First-principles data

Q: What does PBEsol give for TaFe2 (P63/mmc, #194)?
A: The mean atomic volume is 12.3 Å^3/atom.